First-principles data

Within LAK on r2SCAN geometries, MgZnO2 (Pmc21) with W on 6.25% of the Zn sites (1.3×10²¹ cm⁻³) (ordered alloy, periodic array of neutral dopants, at the undoped r2SCAN lattice, site symmetry 1, no spin-orbit coupling) (remark: not checked against measurements; another form is close in energy, and other methods may prefer it) is found to have a band-center energy of the second-lowest W d level in the minority-spin conduction band, referenced to the VBM of 5.61 eV, a bottom of the second-lowest minority-spin W d level in the conduction band above the valence band edge of 5.06 eV, a top of the second-lowest minority-channel W d-like state in the conduction band above the VB edge of 5.99 eV, a fractional occupancy of the second-lowest W d-derived level in the conduction band, minority spin of 0.0 % and a W character of the second-lowest minority-spin W-d level in the CB of 42 %.